Calculated properties

r²SCAN run on Ag2 Ge1 Te4 Zn1 (I-4) finished: formation energy = -0.22 eV per atom